Simulation summary

intermetallic Hf5ZrRh4Cu2 (I4/mmm) by vdW-DF-cx (remark: doubtful: it includes the strain energy of another functional's geometry) → ΔE_mix vs. P4/mmm Hf3Rh2Cu and P4/mmm Zr3Rh2Cu 5.613 meV/atom